Calculated properties

When a (110) slab of D03 TaW<sub>3</sub> (6.7 Å film) is calculated with PBE (remark: doubtful: it includes the strain energy of another functional's geometry), the specific surface energy is 3.27 J/m^2.